First-principles data

At the rev-vdW-DF2//r2SCAN+rVV10 level, the reaction O-H* + MoO2Cl2 → O-MoO2Cl* + HCl (first ligand exchange) on hydroxylated monoclinic ZrO2(-111), with 2.3 terminal OH, 2.3 bridging OH and 2.3 H2O per nm² (1.33 nm² cell) (remark: not checked against measurements; other bonds change too) shows an energy of reaction ΔE_r (reactants and products both separated) of -1.09 eV, a ΔE_rxn from separated reactants to products still adsorbed on the surface of -1.56 eV and an energy cost of releasing the product molecule from the surface into the gas phase of 0.47 eV. At the r2SCAN molecular dynamics level, the oxygen recoil atom in indium gallium zinc oxide (InGaZnO4) (layered, Ga/Zn-ordered structure, axes b < a < c, bonded to 1 Ga and 3 In, 182-atom cell at 0 K, kicked along [-1 0.76 0.51], 20° from pointing at a bonded neighbour, on a line that passes 0.8 Å from the In atom 2.1 Å ahead, one trajectory after a recoil of 29.7 eV) (remark: may be off, as a trajectory didn't conserve energy well) shows an instantaneous KE of the primary recoil (t = 2.97 fs) of 26.76 eV, an instantaneous KE of the primary recoil (t = 4.17 fs) of 22.41 eV, an instantaneous KE of the primary recoil (t = 5.41 fs) of 15.38 eV, an instantaneous KE of the primary recoil (t = 8.31 fs) of 8.72 eV, an instantaneous KE of the primary recoil (t = 12.78 fs) of 13.81 eV and an instantaneous KE of the primary recoil (t = 19.18 fs) of 8.57 eV. At the HSE06 on r2SCAN geometries level, a Ga atom (bonded to 4 O; 3.30 Å from the defect) at interstitial H (charge +1; as a hydroxyl; nearest metals Zn at 2.5 Å, Zn at 2.6 Å, In at 2.8 Å, In at 2.8 Å and In at 3.2 Å) in a-In–Ga–Zn–O with cation ratio In:Ga:Zn = 2:1:2 (remark: such values missed their lab check; a learned potential made the glass; includes a lasting rearrangement of the glass) shows a gallium-71 quadrupolar coupling C_Q of 18.3 MHz. According to DFT (r2SCAN), a N dopant on an O site adjacent to a Si dopant on a Zn site (NO–SiZn) in zinc monoxide (ZnO) (charge +1, Cs symmetry, local vibrational mode: the 3rd highest of 10, mainly a stretch of O-Si) has a fraction of the mode's kinetic energy localized on the defect's Si atom of 0.43, a KE(O)/KE(mode) for O at 1.69 Å from defect Si (maximum over 3 such atoms) of 0.33, a mode kinetic energy fraction on O at 1.69 Å from the defect Si atom (2nd highest value among 3 such neighbors) of 0.12, a fraction of the mode's kinetic energy on an O atom 1.69 Å from the defect's Si (3rd largest fraction among 3 such atoms) of 0.08 and a vibration angle of the defect's Si atom with respect to the c-axis of 20 deg. According to hybrid DFT (HSE06), a Nb dopant on a Ga site (NbGa) in CuAu-type GaInAs2 (an ordered alloy, in its lowest form at each charge) (remark: not checked against measurements) has a defect relaxation volume in charge state +1 at E_F = E_VBM of 8.0 Å^3, an Ω_rel for q = +1 with E_F at the conduction-band minimum of 24.6 Å^3, a biaxial strain coefficient of the formation energy ((001) plane, tensile strain positive) in charge state +1, Fermi energy at the valence-band maximum of -87 meV/% and a sensitivity of the formation energy to tensile strain along [100] of the tetragonal unit cell with transverse directions stress-free, charge state +1, E_F = VBM of -42 meV/%. At the PBE0-D3(BJ)//ωB97X-D3(BJ) level, the post-reactive complex for GeCl3CH3 + Al(CH3)3 → GeCl2(CH3)2 + Al(CH3)2Cl (ligand exchange, gas phase) (singlet) (remark: not checked against measurements) shows a 298 K enthalpy referenced to the isolated reactants of -155.7 kJ mol⁻¹. At the HSE06 (relaxed in HSE06) level, H interstitial defect in amorphous SnO2 (156-atom sample no. 4, Fermi level at the conduction band minimum, against ½H2) (remark: a learned potential made the glass; not checked against measurements) shows a minimum formation energy among the sites for charge +1 of -1.90 eV and a most-stable-site formation energy (charge -1, only hydridic H counted at -1) of 0.37 eV. At the LAK with a full core hole on r2SCAN geometries level, an O atom (neighbours In at 2.06 Å (which has 6 O), In at 2.07 Å (5 O), In at 2.13 Å (5 O)) in amorphous indium zinc oxide with an atomic In:Zn ratio of 5:1 (defect-free, quenched sample 6, 1 eV broadening, energy scale calibrated to ZnO's measured peak) (remark: such values missed their lab check; a learned potential made the glass) shows an oxygen K-edge XAS onset (0.25 Mb cross-section threshold) of 531.36 eV, a centre of gravity of the oxygen K-edge X-ray absorption spectrum over 528–548 eV of 538.24 eV, an E_peak (O K-edge XAS, peak 1 of 3) of 533.5 eV, an O K-edge absorption peak energy (2nd of 3 peaks) of 536.9 eV and an O K-edge absorption peak energy (3rd of 3 peaks) of 539.5 eV.